Computed values

[AMSET (on HSE06's bands)] GeSeS (space group P2₁/c): μn (photodiode) = 57.5 cm²/(V s), mobility μp of holes in the photodiode material = 40.2 cm²/(V s)
[r2SCAN meta-GGA] Y₂Tl₃ (121) surface (space group P4/m): surface energy σ = 0.75 J/m²
[r2SCAN+rVV10] Mg₃TeSe₂ (space group Immm): bulk modulus B0 = 61 GPa
[r2SCAN meta-GGA] AuSb2 (space group Pa-3): ¹²¹Sb Mössbauer quadrupole coupling = 1.07 mm/s
[vdW-DF-cx] Zr2GeAs3 (space group P-4m2): magnetic moment per atom = 0.00 μB/atom
[r2SCAN meta-GGA] Na₂CdSnS₄ (112) surface (space group I-4): surface energy σ = 0.45 J/m²
[HSE06 hybrid DFT] K₂PdS₂ (space group Immm): calculated band-gap energy = 2.24 eV
[r2SCAN meta-GGA] CuGeAsS (space group Pca2₁): ΔEf = -0.24 eV atom⁻¹
[r2SCAN meta-GGA] ZrWO₄ (space group I4₁/amd): maximum local moment m_max = 1.07 μB, magnetization = 0.00 T, lowest energy among non-FM spin configurations, referenced to FM = -4 meV per magnetic atom
[r2SCAN+U] rhombohedral BiFeO3 (space group R3c), (0001) surface: surface energy σ = 1.06 J/m²
[r2SCAN meta-GGA] Zr3Zn3O (space group Fd-3m), (110) surface: surface energy σ = 1.68 J/m²
[r2SCAN+rVV10] Ga₄SnSb₂Te (space group I-4), temperature: 300: lattice thermal conductivity κL in the c direction at room temperature from the phonon BTE with the r2SCAN functional = 12.31 W/mK